First-principles data

Calculations on PdReF6 [R-3] with r²SCAN yield a density of 6.19 g/cm³ and a cohesive energy of 4.12 eV/atom. With r²SCAN, we obtain for SrMn4Bi5 [P63/mmc] a volume of 26.9 Å³/atom. With r²SCAN+rVV10, we obtain for Ag1 Te3 Tl2 Y1 [P2₁/m, #11] a shear modulus of 14 GPa and a Young's modulus of 37 GPa. With r²SCAN, we obtain for Cu1 K1 Se1 [I4/m, #87] a density of 4.02 g/cm³, an energy above competing phases of 36 meV/atom and a cohesive energy of 3.21 eV/atom. Calculations on Na1 O6 Pr2 Ru1 [P2₁/c, #14] with a study of an altermagnet's splitting in HSE06 (with r²SCAN's k-mesh correction) (remark: from a coarse k-mesh) yield a mean altermagnetic splitting in HSE06 of 0.026 eV. With r²SCAN+rVV10, we obtain for Zn2P2S6 [C2/m] a net moment of 0.00 μB/atom. Calculations on As4 Au7 K2 [C2, #5] with r²SCAN yield a density of 8.44 g/cm³, an energy above competing phases of 35 meV/atom, a cohesive energy of 3.08 eV/atom and a states at Fermi level of 0.06 per eV per atom. Calculations on Ba1 Na2 O4 Ti1 [I-42m, #121] with r²SCAN yield a net moment of 0.00 μB/atom. Calculations on Au2 Rh1 Zn2 [I4/mmm, #139] with r²SCAN yield a volume of 15.0 Å³/atom. Calculations on Ag2 Ba1 Si1 Te4 [I-42m, #121] with GGA-PBE yield an energy of formation of -0.53 eV/atom. Calculations on Ba1 F1 Li1 Se1 [P4/nmm, #129] with r²SCANh yield a volume of 21.5 Å³/atom. With r²SCAN, we obtain for F4 In2 Mg1 [Imm2, #44] a volume of 17.4 Å³/atom.